First-principles data

TiSc3C2 [P-4m2], isolated O impurity
functional: r²SCAN
heat of solution of oxygen on the carbon sublattice: -7.04 eV
enthalpy of solution of O substituting for C at the solubility limit: -0.19 eV
misfit volume of substitutional oxygen on the carbon sublattice: -6.1 Å3